Simulation summary

## Ga2PN (space group P-4m2, No. 115)
PBE results
density: 4.794 g/cm³
mean NN distance: 2.128 Å
avg. distance from P to its 4 NNs: 2.307 Å
avg. distance from N to its 4 NNs: 2.068 Å

## MoSi2-type FeAl2, neutral C at an interstitial site, 27 atoms/cell
PBE results
remark: doubtful: the moment doesn't fit the electron count, so bands are partly filled on this k-mesh
total spin moment m_s of the cell: 1.521 Bohr magnetons
maximum spin magnetic moment on a single atom: 0.622 Bohr magnetons

## LiMg7 (space group Im-3m)
PBEsol results
E_form: 0.00 eV/atom

## Li2BiSbO6 (space group R3, No. 146)
PBE+D3(BJ) results
remark: doubtful
hole effective mass (harmonic mean over directions): 3.539 m₀